First-principles data

* α-cristobalite SiO2(101) with 4.9 single silanols per nm², band of the C-C stretch of CH3 bonded to C (mixed with the rock of CH3 bonded to C; the lower in wavenumber of 2 such; 4 modes per cell) at the reacting site after the step O-H* + Hf(NEt2)4 → O-Hf(NEt2)3* + HNEt2, 1.6 nm² cell: r2SCAN+rVV10 (remark: such values missed their lab check in r2SCAN+rVV10; the product may have lower forms) ω_harm (intensity-weighted mean) 915 1/cm, harmonic frequency with H replaced by D 751 1/cm